Task: estimate the r²SCAN+rVV10 result for a Ru-for-Pt substitution (RuPt) in 1T-PtSe2 (1 of 9 replaced).
Answer: energy of substitution 0.53 eV

Q: What does MACE-MPA-0 (machine-learned potential) give for a Ti-for-Mg substitution (TiMg) (3-fold site) in hexagonal Mg3BN3 (1 of 24 replaced)?
A: The energy of substitution is -1.20 eV.

Task: estimate the SevenNet-l3i5 (machine-learned potential) result for an Al-for-Ge substitution (AlGe) in InZnGeN3 (space group P21) (1 of 6 replaced).
Answer: energy of substitution -1.53 eV

Task: estimate the HSE06 result for a Ga-for-Ge substitution (GaGe) in GeBiTe3 (space group P-1) (1 of 6 replaced) (remark: doubtful: it includes the strain energy of another functional's geometry).
Answer: energy of substitution -0.95 eV

Q: What does BEEF-vdW give for a Ga-for-Ge substitution (GaGe) in CoCu2GeS4 (space group I-42m) (1 of 4 replaced) (remark: not the ground state; doubtful: it includes the strain energy of another functional's geometry)?
A: The energy of substitution is -0.90 eV.

Task: estimate the r²SCAN+rVV10 result for an I-for-Se substitution (ISe) in W3Se2Te4 (space group P-6m2) (1 of 8 replaced).
Answer: energy of substitution 1.63 eV

Task: estimate the PBEsol result for a F-for-O substitution (FO) in magnesium lanthanum yttrium oxide (MgLa2YO) (space group P4/mmm) (1 of 6 replaced).
Answer: energy of substitution 1.02 eV

Q: What does LDA give for an In-for-Al substitution (InAl) (site 1 of 3) in TiRu6Al5 intermetallic (space group C2/m) (1 of 15 replaced) (remark: doubtful: it includes the strain energy of another functional's geometry)?
A: The energy of substitution is 1.86 eV.

Task: estimate the HSE06 result for a Ti-for-Ta substitution (TiTa) (next to 12 Co, 1 Ta and 3 W) in Ta3WCo8 intermetallic (space group P3m1) (1 of 9 replaced).
Answer: energy of substitution -0.10 eV

Task: estimate the PBEsol result for a Bi-for-Zr substitution (BiZr) in yttrium zirconium nitride (Y5Zr3N8) (space group R-3m) (1 of 6 replaced).
Answer: energy of substitution 6.12 eV

Task: estimate the SevenNet-l3i5 (machine-learned potential) result for a Hf-for-Y substitution (HfY) (site 4 of 4) in yttrium scandium indium nitride (Y4Sc3InN8) (space group Imm2) (1 of 8 replaced).
Answer: energy of substitution -0.73 eV

Q: What does r²SCAN give for a Cr-for-Rh substitution (CrRh) in WRh3 intermetallic (space group P63/mmc) (1 of 18 replaced)?
A: The energy of substitution is 0.73 eV.

Task: estimate the PET-OMat-S (machine-learned potential) result for a Nb-for-Ta substitution (NbTa) in zirconium tantalum molybdenum carbide (Zr2TaMoC4) (space group P1) (1 of 4 replaced).
Answer: energy of substitution 0.32 eV

Task: estimate the vdW-DF result for Ca substituting for Sn in ilmenite CdSnO3 (space group R-3) (1 in 8) (remark: doubtful: it includes the strain energy of another functional's geometry).
Answer: energy of substitution 0.03 eV

Q: What does MACE-MPA-0 (machine-learned potential) give for Hf substituting for Zr (next to 3 N) in Zr3CN (space group R3m) (1 in 21)?
A: The energy of substitution is -0.07 eV.

Q: What does SevenNet-l3i5 (machine-learned potential) give for a Li-for-Ga substitution (LiGa) (12-fold site) in ZrIrGa5 intermetallic (space group P4/mmm) (1 of 20 replaced) (remark: doubtful: it relaxed to a cell whose proportions differ from the given one's by over 8%)?
A: The energy of substitution is -0.51 eV.

Task: estimate the MACE-MPA-0+D3(BJ) (machine-learned potential) result for a Si-for-B substitution (SiB) (site 2 of 4) in B3P2As (space group Pmm2) (1 of 12 replaced).
Answer: energy of substitution 1.23 eV

Task: estimate the SevenNet-0 (machine-learned potential) result for a C-for-Se substitution (CSe) (site 2 of 3) in wurtz-stannite CdCu2SiSe4 (1 of 16 replaced).
Answer: energy of substitution 2.85 eV

Task: estimate the PET-OMat-S (machine-learned potential) result for Pt substituting for Ir in TiIrCoAl (space group F-43m) (1 in 8).
Answer: energy of substitution 0.09 eV

Task: estimate the r²SCAN result for As substituting for Au in Pd3AuTe8 (space group C2/m) (1 in 4) (remark: doubtful).
Answer: energy of substitution 0.40 eV

Task: estimate the r²SCAN result for Ti substituting for Hf in HfCuGe2 (space group P4/nmm) (1 in 8).
Answer: energy of substitution 0.38 eV

Q: What does r²SCAN+D3(BJ)-ATM give for a Bi-for-Mg substitution (BiMg) (site 2 of 2) in ordered Mg0.75Hg0.25S (space group Pmn21) (1 of 12 replaced) (remark: doubtful: it includes the strain energy of another functional's geometry)?
A: The energy of substitution is 4.25 eV.

Task: estimate the BEEF-vdW result for an In-for-Al substitution (InAl) (site 1 of 3) in TiAl5 intermetallic (space group C2/m) (1 of 30 replaced) (remark: doubtful: it includes the strain energy of another functional's geometry).
Answer: energy of substitution 0.96 eV

Q: What does r²SCAN give for La substituting for Hf in HfNi2Si2 (space group I4/mmm) (1 in 5)?
A: The energy of substitution is 0.67 eV.